At the RPBE//r2SCAN+rVV10 level, the reaction Ni(THF)* + 2 Cl* → NiCl2(THF)(g) at the added Ni atom (originally bonded to 4 Cl) on NiCl2(10-14) with one added NiCl2 unit (1.44 nm² cell) (remark: not checked against measurements) shows a desorption energy of the etching product of 0.12 eV.
At the r2SCAN+rVV10 level, the reaction Cu(hfac)* → Cu vacancy + Cu(hfac)(g) at a top Cu atom (originally bonded to 3 Br) on (110)-oriented CuBr surface (1.78 nm² cell) (remark: not checked against measurements; a state may be metastable; the whole slab distorted, so it may not be the real surface) shows a desorption energy of the etching product of 2.23 eV.
According to RPBE//r2SCAN+rVV10, the reaction Zr(NMe2)2* + 2 F* → Zr vacancy + ZrF2(NMe2)2(g) at a top Zr atom (originally bonded to 6 F) on amorphous form of ZrF₄ (1.39 nm² cell) (remark: not checked against measurements; a state may be metastable; one site of one small amorphous model) has a desorption energy of the etching product of 0.86 eV.
According to rev-vdW-DF2//r2SCAN+rVV10, the reaction Cu(OiPr)* → Cu vacancy + Cu(OiPr)(g) at a top Cu atom (originally bonded to 3 Cl) on (110)-oriented CuCl surface (1.60 nm² cell) (remark: not checked against measurements; the whole slab distorted, so it may not be the real surface) has a desorption energy of the etching product of 3.04 eV.
According to HSE06-D3(BJ)//r2SCAN+rVV10, the reaction MgCl* + F* → Mg vacancy + MgFCl(g) at a top Mg atom (originally bonded to 3 O and 3 F) on fluorinated MgO(111), with 13.1 F per nm² (1.22 nm² cell) (remark: not checked against measurements) has a desorption energy of the etching product of 6.35 eV.
According to HSE06-D3(BJ)//r2SCAN+rVV10, the reaction Ga(CO)* + 3 F* → Ga vacancy + GaF3(CO)(g) at a top Ga atom (originally bonded to 5 F) on GaF₃(011̄2), fivefold site (2.01 nm² cell) (remark: not checked against measurements) has a desorption energy of the etching product of 4.53 eV.
According to r2SCAN+rVV10, the reaction Cr(CH3)* + 2 F* → Cr vacancy + CrF2(CH3)(g) at a top Cr atom (originally bonded to 5 F) on CrF₃(011̄2), fivefold site (1.27 nm² cell) (remark: not checked against measurements; includes a rearrangement of the surface) has a desorption energy of the etching product of 5.63 eV.
According to rev-vdW-DF2//r2SCAN+rVV10, the reaction Sc(acnac)* + 2 F* → Sc vacancy + ScF2(acnac)(g) (acnac = 4-iminopent-2-en-2-olate) at a top Sc atom (originally bonded to 5 F) on ScF₃(100), fivefold site (1.62 nm² cell) (remark: not checked against measurements; includes a rearrangement of the surface; the vacancy's form may be peculiar to r2SCAN+rVV10) has a desorption energy of the etching product of 4.82 eV.
At the r2SCAN+rVV10 level, the reaction AlBr* + 2 F* → Al vacancy + AlF2Br(g) at a top Al atom (originally bonded to 5 F) on α-AlF3(11-20) (1.39 nm² cell) (remark: not checked against measurements) shows a desorption energy of the etching product of 4.22 eV.
At the ωB97M-V//r2SCAN+rVV10 level, the reaction Hf(OH)4* → Hf vacancy + Hf(OH)4(g) at a top Hf atom (originally bonded to 6 F; already out on the surface, 6.3 Å from its lattice site) on fluorinated m-HfO₂(1̄11), F areal density 18.3 × 10¹⁴ cm⁻² (in a rebuilt form of the surface, 1.31 nm² cell) (remark: not checked against measurements; a state is an ion pair, not a neutral adsorbed molecule; a state may be metastable; includes a rearrangement of the surface; the surface has many rebuilt forms, and lower ones may exist; the surface is metastable, as it has a lower form) shows a desorption energy of the etching product of 4.18 eV.
At the r2SCAN+rVV10 level, the reaction FeCl2(PMe3)* → FeCl2(PMe3)(g) at the added Fe atom (originally bonded to 4 Fe) on Fe(110) slab with an adatom (1.44 nm² cell) (remark: not checked against measurements; a ligand lies nearer to the terrace than to the adatom; a state may be metastable) shows a desorption energy of the etching product of 4.12 eV.
According to ωB97M-V//r2SCAN+rVV10, the reaction Li(dmae)* → Li vacancy + Li(dmae)(g) (dmae = 2-dimethylaminoethoxide) at a top Li atom (originally bonded to 5 F) on (100)-oriented LiF surface (1.18 nm² cell) (remark: not checked against measurements) has a desorption energy of the etching product of 3.79 eV.